V_O near the SiO2/Si0.5Ge0.5(001) interface, Si0.5Ge0.5 strained to Si (3.0 Å into the amorphous SiO2 from interface 2, at a site bonded to 2 Si, Fermi level at the VBM of Si0.5Ge0.5, against O2 molecules) was studied in r2SCAN meta-GGA (remark: one site in one model; not checked against measurements), where its formation energy (charge 0) equals 6.25 eV.